Simulation summary

- Ca2MgBi2 (Cmc21): r2SCAN+rVV10 volume 31 Å³/atom
- orthorhombic Y2NiGe6 (Cmmm): r2SCAN meta-GGA field gradient Vzz (Y) -1.70 ×10²¹ V/m², field gradient's asymmetry (Y) 0.71, field gradient Vzz (Ni) -2.36 ×10²¹ V/m², field gradient's asymmetry (Ni) 0.25, quadrupole coupling size (Ni) 9.25 MHz, highest NQR line (Ni) 4.67 MHz
- orthorhombic Ti3GaN (Cmcm): r2SCAN meta-GGA bulk modulus 167 GPa
- monoclinic Ba2RhAg2 (C2/m): r2SCAN meta-GGA colour CIELAB (L*) 74, colour CIELAB (a*) 0.00, colour CIELAB (b*) -2, colour CIELAB (C*) 2
- monoclinic ordered Cs1.5Rb0.5ThTe3 (C2/m): r2SCAN+rVV10 quadrupole coupling size (Th) 915 MHz, highest NQR line (Th) 250 MHz
- Pd3Cu (Pm-3m): r2SCAN meta-GGA electrons per atom (filled shells, Pd 4d) 9.3, band centre from the Fermi level (filled shells, Pd 4d) -2.68 eV, electrons per atom (filled shells, Cu 3d) 9.8, band centre from the Fermi level (filled shells, Cu 3d) -2.07 eV
- tetragonal Ni4Rh (I4/mmm): r2SCAN meta-GGA permittivity at 633 nm (ε1) -18, permittivity at 633 nm (ε2) 24
- BaPd2BiSb (P21/m): r2SCAN+rVV10 permittivity at 633 nm (ε1) -5.3, permittivity at 633 nm (ε2) 7.4
- monoclinic In2HfF6 (C2/m): r2SCAN+rVV10 hole density of states mass 1.1 m_e, effective density of valence states at 300 K 2.8e+19 per cm³, distance to the next valence band 2.46 eV
- cubic WMnFe4 (F-43m): r2SCAN+SOC spin magnetisation 1.86 T
- orthorhombic Sr2MgZrS5 (Cmc2_1): r2SCAN meta-GGA bulk over shear modulus 1.54, longitudinal sound speed 4.54 km/s, transverse sound speed 2.68 km/s, mean sound speed 2.97 km/s, Debye temperature 308 K, minimum lattice thermal conductivity 0.67 W/(m K)
- tetragonal AgAu2Bi (P4/mmm): r2SCAN meta-GGA unscreened plasma energy of free electrons 6.34 eV, least unscreened plasma energy over polarisations 5.84 eV, lowest plasmon 9.90 eV, plasmonic quality −ε1/ε2 at 633 nm 0.45, sunlight absorbed by an opaque piece 31 %, daylight through a 10 nm film 21 %
- orthorhombic GaAl5 (Cmmm): r2SCAN meta-GGA formation energy 0.0 eV/atom
- tetragonal Nd2CdGe2 (P4/mbm): r2SCAN meta-GGA mean interband ε2 from 800 to 2500 nm 18
- tetragonal CaEu2AsCl3 (P4/mmm): r2SCAN+rVV10 interband ε2 (0.5 eV) 7.1, interband ε2 (0.75 eV) 4.2, interband ε2 (1 eV) 2.6, interband ε2 (1.25 eV) 1.8, interband ε2 (1.5 eV) 1.3, interband ε2 (2 eV) 2.0
- α-PbO2-type calcium chloride: r2SCAN+SOC valence spin splitting 0.00 meV, valence spin splitting coefficient α 0.00 eV Å, conduction spin splitting 0.00 meV, conduction spin splitting coefficient α 0.00 eV Å
- triclinic C12H9Cl4NO (P-1): r2SCAN+rVV10 electron effective mass 41.00 m_e
- tetragonal Cs2KCa2Br7 (I4/mmm): r2SCAN+rVV10 quadrupole coupling size (K) 0.243 MHz, highest NQR line (K) 0.122 MHz, field gradient Vzz (Ca) -0.43 ×10²¹ V/m², field gradient's asymmetry (Ca) 0.00, quadrupole coupling size (Ca) 0.420 MHz, highest NQR line (Ca) 0.090 MHz
- KNaFeSi4O10 (P-1): r2SCAN+U elastic constant (C45) -2.2 GPa, elastic constant (C46) -1.8 GPa, elastic constant (C56) -2.2 GPa
- rhombohedral Y3Ni2Rh7 (R-3m): r2SCAN meta-GGA interband ε2 (3 eV) 16, interband ε2 (5 eV) 6.1
- monoclinic Sc2Mn3Ir (C2/m): r2SCAN+SOC magnetic anisotropy constant 5.63 MJ/m³, magnetic anisotropy energy 1.1 meV per magnetic atom, magnetic anisotropy field 51 T, magnetic hardness parameter 9.63, bound on the energy product 15 kJ/m³, spin magnetisation 0.28 T
- hexagonal ErNiP (P6_3/mmc): r2SCAN meta-GGA absorption of a small sphere in water (400 to 700 nm) 21 μm²/μm³, absorption of a small sphere in water (700 to 1350 nm) 7.4 μm²/μm³
- tetragonal Sr2Pd7ZnP3 (I-4m2): r2SCAN meta-GGA plasma frequency 3.20 eV, rms Fermi velocity 4.21 ×10⁵ m/s, resistivity times mean free path 21.8 ×10⁻¹⁶ Ω m², lowest plasma frequency 1.01 eV, highest plasma frequency 3.86 eV, resistivity times mean free path along best axis 15.1 ×10⁻¹⁶ Ω m²
- monoclinic MnSnSe3 (P2_1/m): r2SCAN+rVV10 (remark: metallic, and in good metals electrons carry most of the heat) bulk over shear modulus 2.06, longitudinal sound speed 3.25 km/s, transverse sound speed 1.77 km/s, mean sound speed 1.97 km/s, Debye temperature 204 K, minimum lattice thermal conductivity 0.46 W/(m K)